Simulation summary

Q: What does isotropic Eliashberg theory in r2SCAN give for V3Nb2Ge (P6_3/mmc)?
A: The superconducting transition temperature from isotropic Eliashberg theory is 11.4 K.